Computed values

Ag2H6SeSO10 in P1, on the lattice of Na2H6SeSO10 by PBE0@PBE => computed energy gap 4.3 eV